Computed values

Task: estimate the DFT (LDA) result for ScBi2FeO6 [R3] (remark: not the ground state).
Answer: net magnetic moment μ 0.50 μ_B/atom